o-ZrO2 (Pca2₁, polar), clamped to the polar phase's (111) plane at +1% biaxial strain, in its own lowest orientation by r2SCAN+rVV10 -> effective CN of Zr 6.7, mean bond length of zirconium atoms 2.152 Å, effective CN of O 3.4, mean bond length of oxygen atoms 2.151 Å